Electron carriers in Ba3(PSe4)(PO4) (space group P-1) was studied in r²SCAN + spin-orbit coupling, where its Seebeck coefficient at 900 K and a carrier concentration of 1e+18 cm⁻³ equals -628 μV/K, its Seebeck coefficient at 900 K and a carrier concentration of 1e+19 cm⁻³ equals -430 μV/K, its Seebeck coefficient at 900 K and a carrier concentration of 1e+20 cm⁻³ equals -233 μV/K and its Seebeck coefficient at 900 K and a carrier concentration of 1e+21 cm⁻³ equals -50 μV/K.

P-type transport in As2Se3 (space group C2/m) was studied in r²SCAN + spin-orbit coupling (remark: The undoped crystal's own electrons and holes change the coefficient by 10 μV/K or more up to 10¹⁸ per cm³ at 600 K and up to 10¹⁹ at 900 K, and the second set's often at heavier doping and lower temperature too. Those values, of which some even have their sign reversed, hang on the gap, and on giving electrons and holes the same relaxation time. r2SCAN usually makes a gap too narrow. HSE06 gives these bands a gap of 1.03 eV), where its Seebeck coefficient at 900 K and a carrier concentration of 1e+18 cm⁻³ equals -148 μV/K, its Seebeck coefficient at 900 K and a carrier concentration of 1e+19 cm⁻³ equals 392 μV/K, its Seebeck coefficient at 900 K and a carrier concentration of 1e+20 cm⁻³ equals 334 μV/K and its Seebeck coefficient at 900 K and a carrier concentration of 1e+21 cm⁻³ equals 142 μV/K.

Within r²SCAN + spin-orbit coupling, electron carriers in Sr2TiO3F2 (space group P4/nmm) is found to have a Seebeck coefficient at 900 K and a carrier concentration of 1e+18 cm⁻³ of -647 μV/K, a Seebeck coefficient at 900 K and a carrier concentration of 1e+19 cm⁻³ of -449 μV/K, a Seebeck coefficient at 900 K and a carrier concentration of 1e+20 cm⁻³ of -251 μV/K and a Seebeck coefficient at 900 K and a carrier concentration of 1e+21 cm⁻³ of -69 μV/K.

P-type transport in Na4Ti5O12 (space group C2/m) was studied in r²SCAN + spin-orbit coupling, where its Seebeck coefficient at 900 K and a carrier concentration of 1e+18 cm⁻³ equals 846 μV/K, its Seebeck coefficient at 900 K and a carrier concentration of 1e+19 cm⁻³ equals 648 μV/K, its Seebeck coefficient at 900 K and a carrier concentration of 1e+20 cm⁻³ equals 450 μV/K and its Seebeck coefficient at 900 K and a carrier concentration of 1e+21 cm⁻³ equals 258 μV/K.

Electron carriers in MgZr2O5 (space group Cmcm) was studied in HSE06 + spin-orbit coupling, where its Seebeck coefficient at 900 K and a carrier concentration of 1e+18 cm⁻³ equals -727 μV/K, its Seebeck coefficient at 900 K and a carrier concentration of 1e+19 cm⁻³ equals -529 μV/K, its Seebeck coefficient at 900 K and a carrier concentration of 1e+20 cm⁻³ equals -332 μV/K and its Seebeck coefficient at 900 K and a carrier concentration of 1e+21 cm⁻³ equals -147 μV/K.

Within HSE06 + spin-orbit coupling, electrons in CaMg2WN4 (space group Pmn21) is found to have a Seebeck coefficient at 900 K and a carrier concentration of 1e+18 cm⁻³ of -690 μV/K, a Seebeck coefficient at 900 K and a carrier concentration of 1e+19 cm⁻³ of -492 μV/K, a Seebeck coefficient at 900 K and a carrier concentration of 1e+20 cm⁻³ of -300 μV/K and a Seebeck coefficient at 900 K and a carrier concentration of 1e+21 cm⁻³ of -147 μV/K.

P-type transport in Ta2Rh2GaSb (space group I-42d) was studied in r²SCAN + spin-orbit coupling (remark: The undoped crystal's own electrons and holes change the coefficient by 10 μV/K or more up to 10¹⁹ per cm³ at 900 K, and the second set's often at heavier doping and lower temperature too. Those values, of which some even have their sign reversed, hang on the gap, and on giving electrons and holes the same relaxation time. HSE06 gives these bands a gap of 1.27 eV), where its Seebeck coefficient at 900 K and a carrier concentration of 1e+18 cm⁻³ equals -52 μV/K, its Seebeck coefficient at 900 K and a carrier concentration of 1e+19 cm⁻³ equals 552 μV/K, its Seebeck coefficient at 900 K and a carrier concentration of 1e+20 cm⁻³ equals 391 μV/K and its Seebeck coefficient at 900 K and a carrier concentration of 1e+21 cm⁻³ equals 221 μV/K.

Electron carriers in KAuSe (space group Cmcm) was studied in r²SCAN + spin-orbit coupling, where its Seebeck coefficient at 900 K and a carrier concentration of 1e+18 cm⁻³ equals -634 μV/K, its Seebeck coefficient at 900 K and a carrier concentration of 1e+19 cm⁻³ equals -437 μV/K, its Seebeck coefficient at 900 K and a carrier concentration of 1e+20 cm⁻³ equals -250 μV/K and its Seebeck coefficient at 900 K and a carrier concentration of 1e+21 cm⁻³ equals -132 μV/K.

Within HSE06 + spin-orbit coupling, holes in BiN2F3 (space group P21/m) is found to have a Seebeck coefficient at 900 K and a carrier concentration of 1e+18 cm⁻³ of 788 μV/K, a Seebeck coefficient at 900 K and a carrier concentration of 1e+19 cm⁻³ of 590 μV/K, a Seebeck coefficient at 900 K and a carrier concentration of 1e+20 cm⁻³ of 391 μV/K and a Seebeck coefficient at 900 K and a carrier concentration of 1e+21 cm⁻³ of 190 μV/K.

Within r²SCAN + spin-orbit coupling, electron carriers in CsNaS (space group P4/nmm) is found to have a Seebeck coefficient at 900 K and a carrier concentration of 1e+18 cm⁻³ of -624 μV/K, a Seebeck coefficient at 900 K and a carrier concentration of 1e+19 cm⁻³ of -427 μV/K, a Seebeck coefficient at 900 K and a carrier concentration of 1e+20 cm⁻³ of -234 μV/K and a Seebeck coefficient at 900 K and a carrier concentration of 1e+21 cm⁻³ of -71 μV/K.

Holes in RhSb2 (space group P21/c) was studied in HSE06 + spin-orbit coupling, where its Seebeck coefficient at 900 K and a carrier concentration of 1e+18 cm⁻³ equals 22 μV/K, its Seebeck coefficient at 900 K and a carrier concentration of 1e+19 cm⁻³ equals 49 μV/K, its Seebeck coefficient at 900 K and a carrier concentration of 1e+20 cm⁻³ equals 185 μV/K and its Seebeck coefficient at 900 K and a carrier concentration of 1e+21 cm⁻³ equals 109 μV/K.

Within HSE06 + spin-orbit coupling, p-type transport in cubic HfO2 is found to have a Seebeck coefficient at 900 K and a carrier concentration of 1e+18 cm⁻³ of 769 μV/K, a Seebeck coefficient at 900 K and a carrier concentration of 1e+19 cm⁻³ of 571 μV/K, a Seebeck coefficient at 900 K and a carrier concentration of 1e+20 cm⁻³ of 374 μV/K and a Seebeck coefficient at 900 K and a carrier concentration of 1e+21 cm⁻³ of 187 μV/K.